First-principles data

K2CdGeSe4 (space group I-4)
functional: LDA
ΔHf: -0.76 eV/atom

Ti2MoNi (space group P4/mmm)
functional: GGA-PBEsol
bulk modulus: 175 GPa

YNi2Si2 (space group I4/mmm)
functional: r²SCAN
remark: without LO-TO splitting
maximum zone-center phonon frequency (no LO-TO splitting): 387 cm^-1

CaAg2Ge2 (space group I4/mmm)
functional: GGA-PBEsol
remark: without LO-TO splitting
maximum zone-center phonon frequency (no LO-TO splitting): 261 cm^-1

In2Al2As3P (space group Pmm2)
functional: r²SCAN
remark: without LO-TO splitting
maximum zone-center phonon frequency (no LO-TO splitting): 396 cm^-1

Ti4Bi2Sb5As (space group Amm2)
functional: GGA-PBEsol
bulk modulus: 97 GPa

AgCuZnSiSe4 (space group I-4)
functional: r2SCAN+SOC
calculated minimum direct band gap: 0.680 eV

FrTl2NbSe3S (space group Cm)
functional: PET-MAD-S 1.6 (machine-learned potential)
arithmetic mean of the Voigt and Reuss shear moduli: 5.97 GPa
E_VRH: 16.19 GPa
ω_max(Γ) of the simulation cell: 425.5 cm^-1
alloy formation enthalpy from the I-42m parent compounds FrTl2NbS4 and FrTl2NbSe4: -7.959 meV atom⁻¹
Voigt-Reuss-Hill Poisson ratio ν_VRH: 0.357
polycrystalline longitudinal elastic wave velocity vl: 2.119 km s⁻¹

Ba3InO (space group Pm-3m)
functional: GGA-PBEsol
Voigt-Reuss-Hill Poisson ratio ν_VRH: 0.292
polycrystalline longitudinal elastic wave velocity vl: 3.246 km s⁻¹
transverse sound velocity vt of the polycrystalline aggregate: 1.758 km s⁻¹
elastic Debye temperature θD: 184.4 K

KMgZnBO3Br2 (space group R3)
functional: r²SCAN
atomic volume: 22.8 Å³/atom

KSrZr2O6 (space group P4/mmm)
functional: GGA-PBEsol
mass per unit volume: 4.715 g/cm³
nearest-neighbor distance averaged over all atoms: 2.240 angstrom
a-axis lattice constant: 5.870 angstrom
c: 4.142 angstrom
average nearest-neighbor distance at the 6-coordinate Zr site: 2.075 angstrom

MgZn2S3 (space group P3m1), +0.5% biaxial strain in the (0001) plane
functional: HSE06
calculated minimum direct band gap: 3.401 eV